compound; system; theory; remark; result
loss of one H atom from adsorbed CH₃CH₂I to the Rh(111) surface, leaving CH₂CH₂I* and H*, at a PF₃ precoverage of 3.0 per nm²; supercell area of 1.01 nm²; r²SCAN+rVV10//rev-vdW-DF2; "the same calculation in rev-vdW-DF2 missed its lab check on clean surfaces' barriers; the slab's lower magnetic state isn't used; further bonds break past the saddle"; "E_a from the adsorbed reactant 0.84 eV; transition-state energy relative to that on the clean surface, both referenced to the gas phase 0.55 eV"
elementary step SiI₂OC(CH₃)(CHC(CH₃)(O))* → acac* + SiI₂* over the Co/Si-terminated CoSi₂(110) slab; acac: acetylacetonate; rev-vdW-DF2; this method missed its lab check; E_a from the adsorbed reactant 0.41 eV
elementary step cyclo[C(O)CCHCHCHCH]* → cyclo[C(O)CCCHCHCH]* + H* on the Ir(100) surface; -; RPBE//rev-vdW-DF2; -; E_a from the adsorbed reactant 0.49 eV
CH₂CCH₂* → CH₂CCH* + H* on Hf/N-terminated HfN(100); -; RPBE//rev-vdW-DF2; -; "E_a from the adsorbed reactant 1.20 eV; energy of the activated complex relative to the reactant in the gas phase -0.05 eV"
ligand-loss step Al(CH₃CH(CH₂)CH₃)3F(ad) → Al(CH₃CH(CH₂)CH₃)2F(ad) + CH₃CH(CH₂)CH₃(ad) on the Al/Ru-terminated RuAl(110) slab; -; optB88-vdW//rev-vdW-DF2; the same calculation in rev-vdW-DF2 missed its lab check; E_a from the adsorbed reactant 0.40 eV
the reaction SiH4* → SiH3* + H* on Si-terminated tetragonal WSi2(112) precovered with 7.2 Si per nm²; 1.24 nm² cell; rev-vdW-DF2; this method missed its lab check on clean surfaces' barriers; "E_a from the adsorbed reactant 0.72 eV; energy of the activated complex relative to the reactant in the gas phase 0.43 eV; transition-state energy relative to that on the clean surface, both referenced to the gas phase 0.20 eV"
reaction Mo(C6H6)* → Mo(cyclo[CCHCHCHCHCH])* + H* on Mo(321); -; optB88-vdW//rev-vdW-DF2; "the same calculation in rev-vdW-DF2 missed its lab check; an adsorbate's ring lies on the surface, and has nearly left its metal; the barrier may be too low, as DFT didn't follow the whole path"; E_a from the adsorbed reactant 0.76 eV
elementary step CO₂* → CO* + O* on CO-precovered Ru(101̄5) (8.9 CO/nm²); supercell area of 1.35 nm²; optB88-vdW//rev-vdW-DF2; "the same calculation in rev-vdW-DF2 missed its lab check on clean surfaces' barriers; the layer rearranges into a higher form than its reference, and a lower one may exist; the search may have missed a lower arrangement of the layer"; "E_a from the adsorbed reactant 0.71 eV; transition-state energy relative to the separately adsorbed products 1.03 eV; transition-state energy relative to that on the clean surface, both referenced to the gas phase 0.94 eV"